Computed values

We ran RPBE on trigonal TiNb<sub>2</sub>S<sub>6</sub> (P-3m1, trigonal) (remark: on (0001)) and found that its potential of zero charge in RPBE is 1.32 V and its double layer's capacitance in RPBE is 11.0 μF/cm².

When trigonal ScHf<sub>2</sub>S<sub>6</sub> (P-3m1, trigonal) is calculated with RPBE (remark: on (0001)), the potential of zero charge in RPBE is 1.42 V and the double layer's capacitance in RPBE is 7.3 μF/cm².

We ran RPBE on trigonal CoGe<sub>2</sub>As<sub>4</sub> (P-3m1, trigonal) (remark: on (0001)) and found that its potential of zero charge in RPBE is 0.24 V and its double layer's capacitance in RPBE is 12.4 μF/cm².

When Ir2SnSi2 (I4/mmm) is calculated with RPBE (remark: on (001)), the potential of zero charge in RPBE is -0.67 V and the double layer's capacitance in RPBE is 15.9 μF/cm².